Calculated properties

1. LaScTa2O8 [C2], -3% biaxial strain in the (100) plane, other dimensions held: GGA-PBEsol calculated band gap 3.72 eV
2. Co2B [I4/mcm]: optB88-vdW calculated band gap 0.00 eV; vs experiment: band gap = 0 eV (a metal, no gap)
3. CoAl2 [P4/mmm]: HSE calculated band gap 0.00 eV
4. monoclinic AuAsS [Cm, monoclinic]: HSE06+D3(BJ) (remark: doubtful) calculated band gap 0.00 eV
5. monoclinic LuFCl2 [C2/c, monoclinic], 12 GPa: SCAN calculated band gap 5.31 eV
6. Li2CdI4 [P-42m]: B1WC calculated band gap 3.57 eV
7. trigonal ordered W0.5Mo0.5S1.5Te0.5 [P3m1, trigonal]: HSE06+D3(BJ) calculated band gap 0.56 eV
8. tetragonal MnRh2Sn [I4/mmm, tetragonal]: GGA-PBEsol calculated band gap 0.00 eV
9. cubic rubidium hexabromoplatinate(IV) (Rb2PtBr6) [Fm-3m, cubic], keeping the Rb2PtCl6 lattice: HSE06@PBE calculated band gap 1.71 eV
10. rhombohedral tungsten(IV) sulfide, 3 GPa: rev-vdW-DF2 calculated band gap 0.78 eV; vs experiment: WS2 (3R, R3m) at ambient pressure: optical gap = 2.07 eV
11. tetragonal ordered TaIn0.5Al0.5 [I-4m2, tetragonal]: HSE calculated band gap 0.00 eV
12. trigonal CsPbIrH6 [P3m1, trigonal]: LDA calculated band gap 2.04 eV
13. monoclinic RhCu2 [C2/m, monoclinic]: HSE calculated band gap 0.00 eV
14. In4PAsSb2 [R3m]: GGA-PBEsol calculated band gap 0.00 eV
15. orthorhombic Ge2AlTaO6 [Pmm2, orthorhombic]: GGA-PBEsol calculated band gap 1.85 eV
16. tetragonal Ga2AlBN4 [P-42m, tetragonal]: HSE calculated band gap 4.29 eV
17. trigonal In2CF2 [P-3m1, trigonal]: PBE0 calculated band gap 1.01 eV
18. CaAl2Si2O8 [P-3]: HSE calculated band gap 6.82 eV
19. monoclinic Sc6IrRuPt4 [C2/m, monoclinic]: r²SCAN+SOC calculated band gap 0.00 eV
20. triclinic TiAgF6 [P-1, triclinic]: LDA (remark: doubtful: the gap is so narrow that the bands may be crossed or inverted) calculated band gap 0.04 eV
21. AlBPSb [P3m1], +2% biaxial strain in the (0001) plane, other dimensions held: PBEsol+SOC calculated band gap 0.56 eV
22. Rb2Cu2HfS4 [C222]: GGA-PBEsol calculated band gap 2.06 eV
23. monoclinic Lu3CuAg2O6 [C2/m, monoclinic]: HSE calculated band gap 3.44 eV
24. tetragonal ordered CdS0.25Se0.25Te0.5 [P-42m, tetragonal]: SCAN0 calculated band gap 2.08 eV
25. zinc-blende BeSe [F-43m]: HSE calculated band gap 3.52 eV; vs experiment: band gap = 4.3 eV (adamantine, 300 K)
26. tetragonal NiAu8 [I4/mmm, tetragonal]: HSE03 calculated band gap 0.00 eV
27. WTe3Se8 [R-3m]: HISS calculated band gap 0.00 eV
28. MnFe2Pd [I4/mmm]: GGA-PBEsol (remark: not the ground state) calculated band gap 0.00 eV
29. orthorhombic BaLa2Zn2 [Cmmm, orthorhombic], keeping the BaCa2Zn2 lattice: r²SCAN+SOC calculated band gap 0.00 eV
30. rhombohedral Au2In2PbSb [R3m, rhombohedral]: HSE calculated band gap 0.00 eV
31. MgB2GeO6 [R-3]: r²SCAN+rVV10 calculated band gap 5.37 eV
32. orthorhombic RhCu2Al4 [Cmmm, orthorhombic]: OFR2 calculated band gap 0.00 eV